We ran r2SCAN+U+rVV10 on FeNb2O7 (space group P1) and found that its mass per unit volume is 4.43 g/cm³ and its ΔE vs. competing phases is 142 meV per atom.
When MgZr2CN2 (space group R3m) is calculated with DFT-r2SCAN, the bulk modulus B0 is 190 GPa.
We ran DFT-r2SCAN on Sc3In2N5 (space group R3m) and found that its formation enthalpy is -1.18 eV per atom.
We ran DFT-r2SCAN on BaMo2O7 (space group P4/mmm) and found that its net magnetic moment μ is 0.00 μ_B/atom.